Calculated properties

At the r2SCAN level, Nb3S4 in P6_3/m, no. 176 (temp. 300 K) shows a median speed of the phonons responsible for heat conduction along the easiest heat-flow direction of 2.2 km s⁻¹ and a median relaxation time τ of the heat carriers in the direction of maximum thermal conductivity of 13 ps.
At the r2SCAN level, Ba(IO3)2·H2O in C2/c (remark: has imaginary modes; without LO-TO splitting) shows a highest phonon wavenumber at q = 0 (without LO–TO splitting) of 3583 cm⁻¹.
According to HSE06 + SOC, ThSiS in I4/mmm, no. 139 has an intrinsic electrical conductivity in the a direction divided by the relaxation time at room temperature of 310 ×10¹⁸ per Ω m s, an intrinsic electrical conductivity in the a direction divided by the relaxation time at 600 K of 320 ×10¹⁸ per Ω m s, an intrinsic electrical conductivity in the a direction divided by the relaxation time at 900 K of 360 ×10¹⁸ per Ω m s, a conductivity-to-relaxation-time ratio (undoped, c direction, 300 K) of 23 ×10¹⁸ per Ω m s, a conductivity-to-relaxation-time ratio (undoped, c direction, 600 K) of 23 ×10¹⁸ per Ω m s and a conductivity-to-relaxation-time ratio (undoped, c direction, 900 K) of 24 ×10¹⁸ per Ω m s.
At the r2SCAN level, Mg3Pd in P6_3cm, no. 185 shows a temperature coefficient of resistivity at room temperature of 0.36 % per K, a ρ(77 K) of 2.3 uOhm cm, a lowest 8 nm nanowire resistivity among the three axes at room temperature of 23 uOhm cm, a current-weighted MFP at room temperature of 11 nm, a Drude relaxation time at room temperature of 13 fs and an electronic thermal conductivity from the Wiedemann–Franz law at room temperature of 55 W m⁻¹ K⁻¹.